crystal, system, functional, E_strain [meV per atom], mean in-plane 2D stress (positive = tensile) [N/m]
BiSbSe3, "sheet, +1.2% biaxial strain in its plane", SevenNet-0 (machine-learned potential), 1.565, 0.681